Calculated properties

Task: estimate the r²SCAN result for a single Cl-for-O substitution in an amorphous oxide with cation composition In:Ga:Zn = 1:3:6 (charge +1, as a chloride ion, with Cl bonded to Zn at 2.36 Å, Ga at 2.56 Å) (remark: a learned potential made the glass).
Answer: highest harmonic LVM wavenumber of the defect in a rigid host 247 cm⁻¹ and Bader partial charge on that chlorine -0.66 e

Task: estimate the r²SCAN result for F on O's site in amorphous Ga-Zn oxide (Ga:Zn = 1:2) (charge +1, as a fluoride ion, with F bonded to Ga at 1.84 Å, Zn at 2.13 Å, Zn at 2.15 Å) (remark: a learned potential made the glass).
Answer: highest harmonic LVM wavenumber of the defect in a rigid host 510 cm⁻¹ and Bader partial charge on that fluorine -0.78 e

Q: What does r²SCAN give for interstitial F in amorphous In-Ga-Zn oxide (In:Ga:Zn = 2:1:3) (charge -1, as a fluoride ion, with F bonded to Zn at 2.09 Å, In at 2.27 Å, In at 2.37 Å) (remark: a learned potential made the glass)?
A: The highest harmonic LVM wavenumber of the defect in a rigid host is 358 cm⁻¹ and the Bader partial charge on that fluorine is -0.81 e.

Task: estimate the r²SCAN result for Cl_i in amorphous Ga2O3 (charge -1, as a chloride ion, with Cl bonded to Ga at 2.37 Å, Ga at 2.46 Å) (remark: a learned potential made the glass).
Answer: highest harmonic LVM wavenumber of the defect in a rigid host 264 cm⁻¹ and Bader partial charge on that chlorine -0.67 e

Task: estimate the r²SCAN result for a single N-for-O substitution in an amorphous oxide with cation composition In:Ga:Zn = 1:4:1 (charge -1, as a nitride ion, with N bonded to Ga at 1.89 Å, Ga at 1.90 Å, Ga at 1.91 Å) (remark: a learned potential made the glass).
Answer: highest harmonic LVM wavenumber of the defect in a rigid host 711 cm⁻¹ and Bader partial charge on that nitrogen -1.63 e

Task: estimate the r²SCAN result for interstitial F in amorphous In-Ga-Zn-O with an In:Ga:Zn atomic ratio of 3:1:1 (total charge -1, fluoride configuration, first shell of F: 3 In at 2.24, 2.34 and 2.47 Å) (remark: a learned potential made the glass).
Answer: highest harmonic LVM wavenumber of the defect in a rigid host 314 cm⁻¹ and Bader partial charge on that fluorine -0.81 e

Q: What does r²SCAN give for F_i defect in amorphous Ga-Zn oxide, cation ratio Ga:Zn = 2:1 (fluorine incorporated as fluoride, bridging gallium (2.05 Å) and zinc (2.05 Å), defect charge -1) (remark: a learned potential made the glass)?
A: The highest harmonic LVM wavenumber of the defect in a rigid host is 342 cm⁻¹ and the Bader partial charge on that fluorine is -0.81 e.

Task: estimate the r²SCAN result for fluorine incorporated in place of oxygen in an amorphous In-Zn-O network (In-to-Zn ratio of 5 to 1) (fluorine incorporated as fluoride, bridging zinc (2.07 Å) and indium (2.18 Å), defect charge +1) (remark: a learned potential made the glass; it settled at another place or with other bonds).
Answer: highest harmonic LVM wavenumber of the defect in a rigid host 338 cm⁻¹ and Bader partial charge on that fluorine -0.80 e